Crystal	System	Theory	Nearest surface Ru distance from adsorbate O [Å]
O adatom on Ru(0001) already carrying 2.9 PF3 species/nm²	simulation cell of 1.02 nm² in the surface plane	rev-vdW-DF2	1.98